1. LaScPt2O8 (P-1): r2SCAN (remark: doubtful: the cell and its end members may not have kept one structure) energy of mixing from LaPtO4 and ScPtO4 in the P-1 structure 37.31 meV/atom